Task: estimate the r2SCAN result for an O atom (bonded to 1 In, 1 Ga and 1 Zn; to 2 In, 1 Ga and 1 Zn without the defect; 1.71 Å from the defect) at interstitial H (charge -1; as a hydroxyl; nearest metals Zn at 2.4 Å, Zn at 2.5 Å, Zn at 2.6 Å, In at 2.6 Å and Ga at 2.8 Å) in amorphous InGaZnO4 (a-InGaZnO4) (remark: such values missed their lab check; a learned potential made the glass; it may ionize in a larger cell; metals trap two of the electrons, and in HSE06 such forms are almost never as stable as charge +1).
Answer: quadrupole coupling C_Q of ¹⁷O 3.91 MHz and field-gradient asymmetry η 0.86